Computed values

Within DFT (r2SCAN), an extra K atom in amorphous SnO2 (charge +1, mean over cells' lowest sites) (remark: this method missed its lab check; a learned potential made the glass) is found to have a NN distance around K of 2.48 angstrom.